Formula  Space group  Case  Functional  a-axis length [Å]  c [Å]  Mean distance between the dopant and its 4 nearest neighbours [Å]  Relative change in mean atomic volume [%]
NbSi7C8  P-4m2  Al substituting for Si (site 3 of 3), 1 in 14  r2SCAN  6.277  4.444  1.986  0.902